Computed values

[SevenNet-0 (machine-learned potential)] SnAuPd2 (space group P4/mmm, tetragonal), Ga_Sn center, substituted fraction x = 1/8: energy of substitution = -0.07 eV
[SevenNet-l3i5 (machine-learned potential)] alpha-Zn3BPO7, S_O center (site 1 of 9), substituted fraction x = 1/28: energy of substitution = 2.88 eV
[BLYP] TaNbW2 (space group F-43m), Ti substituting for Nb, 1 in 8 (remark: doubtful: it includes the strain energy of another functional's geometry): energy of substitution = -0.01 eV
[MACE-MPA-0 (machine-learned potential)] Al2Au5 (space group P-1, triclinic), Sn_Al center, substituted fraction x = 1/8: energy of substitution = 0.75 eV